When Ga₄Al₂AsSb₅ (#5) is calculated with PBEsol, the heat of formation is -0.15 eV atom⁻¹.
We ran PBEsol on the Fe₂CoNi₃ (101̄0) surface (#164) (6.4-Å-thick slab) and found that its theoretical E_gap is 0.00 eV.
When Ga4B2As3Sb3 (P3m1) is calculated with SG4, the heat of formation is 0.23 eV atom⁻¹.
We ran r²SCAN+rVV10 on the RuCo₂Ag (112̄0) surface (#156) (6.6-Å-thick slab) and found that its DOS within ~0.2 eV of EF is 0.863 states/eV per atom, its spin polarisation near the Fermi level is -31.24 % and its largest atomic spin magnetic moment is 2.144 μ_B.
We ran HSE12s on the SbAlTe₃ (010) surface (#11) (8.1-Å-thick slab) and found that its theoretical E_gap is 1.70 eV.
When the HfRuSi (100) surface (#62) (6.4-Å-thick slab) is calculated with r²SCAN+D3(BJ)-ATM, the E_vac − EF is 4.67 eV.
When Cuᵢ× in NaAg₂SbBr₆ (#146) (pure-element reservoirs, 30-atom supercell) is calculated with r2SCAN, the E_form is 1.59 eV.
We ran PBEsol on Sc₂NiAg (#123) and found that its DOS within ~0.2 eV of EF is 0.736 states/eV per atom and its average Fermi velocity is 4.826 10⁵ m/s.
When Va_Mo× in Nb₂MoCN₂ (#156) (pure-element reservoirs, 24-atom supercell) is calculated with TM (remark: doubtful: it includes the strain energy of another functional's geometry), the E_form is 5.50 eV.
We ran HSE06 on the CuAl2-type Ta₂Ni (100) surface (#140) (9.2-Å-thick slab) and found that its theoretical E_gap is 0.00 eV. In experiments on bulk Ta2Ni (C16, I4/mcm), the band gap is 0 eV (a metal, no gap).
When the IrRhZnSi (110) surface (#216) (10.4-Å-thick slab) is calculated with LDA (remark: doubtful: it includes the strain energy of another functional's geometry), the surface energy per unit area is 1.92 J m⁻².
When Hf_Y in LaYRu₂Zn (#8) (1 out of 6) is calculated with vdW-DF-C09 (remark: doubtful: it includes the strain energy of another functional's geometry), the substitution energy E_sub is 0.23 eV.
We ran HSEsol on CsRbSr2Cl6 (Cmmm) and found that its cell volume per atom is 33.7 Å³ per atom.
When Ti_Zr (next to 3 Ir and 4 P) in Zr₂IrP (#2) (1 out of 16) is calculated with r²SCAN+SOC, the DOS within ~0.4 eV of EF is 0.617 states/eV per atom.
When a neutral Ni-on-Au antisite in Ni3Au2CuSn6 (P-31m) (36-atom cell, from the pure elements) is calculated with vdW-DF-C09 (remark: doubtful: it includes the strain energy of another functional's geometry), the E_form is -0.06 eV.
We ran r2SCAN on K_Ba in BaYMnS₄ (#11) (1 out of 4) and found that its substitution energy E_sub is 2.81 eV.
We ran r²SCAN+D3(BJ)-ATM on In_Ga (site 1 of 4) in La₂AgGa₁₀ (#12) (1 out of 40) and found that its DOS within ~0.4 eV of EF is 0.279 states/eV per atom.
We ran HSE06 on Ga2STe2 (Imm2) and found that its heat of formation is -0.53 eV atom⁻¹.
When Ta_Pd× in Ta₂Pd (#69) (cell size N_atoms = 27) is calculated with r2SCAN, the DOS within ~0.4 eV of EF is 0.793 states/eV per atom.
We ran MS0 on the (110) surface of TaWSi4 (P4/mmm) (6.8 Å film) and found that its DOS within ~0.2 eV of EF is 0.681 states/eV per atom.
When the Y₄AuAl₃ (110) surface (#123) (7.6-Å-thick slab) is calculated with HSE06 (remark: doubtful: it includes the strain energy of another functional's geometry), the surface energy per unit area is 1.16 J m⁻².
We ran PBEsol on Hf_Zr (next to 4 Au, 4 In and 4 Zr) in Zr₃Au₂In (#123) (1 out of 12) and found that its substitution energy E_sub is 0.22 eV.
When YScZnIn (#216) is calculated with PET-OMat-S (machine-learned potential), the Hill-averaged shear modulus GH is 27.81 GPa, the Young's modulus E in the Hill approximation is 72.86 GPa, the elastic modulus C11 is 76.55 GPa, the elastic modulus C12 is 57.58 GPa, the elastic modulus C44 is 54.98 GPa and the Poisson's ratio (Hill) is 0.310.
We ran HSE06 on the (001) surface of ZnO (Pnma) (10.4 Å film) and found that its mean distance to the closest neighbouring atom is 1.892 Å, its slab thickness between the outermost nuclei is 7.865 Å and its minimum nearest-neighbour distance is 1.864 Å.
When Zr₂Sn₄S₅ClSe₆ (#6) (close dopant pair) is calculated with rVV10, the pair binding energy (negative = bound) is 0.091 eV.
We ran PBEsol on the (110) surface of CaPb (P4/mmm) (5.0 Å film) and found that its theoretical E_gap is 0.00 eV.
When Va_Al× (site 1 of 3) in LaY₂Al₉ (#12) (cell size N_atoms = 36) is calculated with PBEsol, the DOS within ~0.4 eV of EF is 0.504 states/eV per atom.
We ran MGGAC on the CaFe₂SiP (100) surface (#107) (7.7-Å-thick slab) and found that its magnetic moment per atom is 0.89 Bohr magnetons per atom.
When Zn8Te3Se5 (Cm) is calculated with HSE06+D3, the cell volume per atom is 25.3 Å³ per atom.
When the TaNiSi (101̄0) surface (#189) (5.3-Å-thick slab) is calculated with HSE06, the theoretical E_gap is 0.00 eV.
We ran optB88-vdW on the La₃Cu (110) surface (#123) (5.1-Å-thick slab) (remark: doubtful: it includes the strain energy of another functional's geometry) and found that its surface energy per unit area is 0.83 J m⁻².
When the (100) surface of YAuO (P4/nmm) (9.5 Å film) is calculated with r2SCAN, the ionization potential is 3.84 eV.